Within one-shot HSE06 on r2SCAN+rVV10 orbitals and geometries, a free-standing (101) film of 8 cation layers cut from polar orthorhombic (Pca21) ZrO2 (polar axis c, with 2 × (F⁻ added on the positive face and O replaced by F on the negative face) per 37 Å² cell) (remark: not checked against measurements) is found to have a bulk energy difference ΔE, parent phase minus monoclinic (P21/c) phase of 62.4 meV per cation and a shift in bulk-based ionization potential from the bare-slab value (averaged over both surfaces) of 0.00 eV.

a free-standing (210) slab of antipolar orthorhombic (Pbca) HfO2 with 3 cation layers (clean slab, indexed to a 10.0 × 5.2 × 5.0 Å bulk cell) was studied in HSE06 on r2SCAN+rVV10 geometries (remark: not checked against measurements), where its bulk energy difference ΔE, parent phase minus monoclinic (P21/c) phase equals 57.8 meV per cation.

Within HSE06 on r2SCAN+rVV10 geometries, a free-standing (011) film of 8 cation layers cut from polar orthorhombic (Pca21) Hf0.5Zr0.5O2 (polar axis c, Hf and Zr in alternate planes, with 3 × (O replaced by NH) on each face per 37 Å² cell) (remark: not checked against measurements) is found to have a bulk energy difference ΔE, parent phase minus monoclinic (P21/c) phase of 66.5 meV per cation.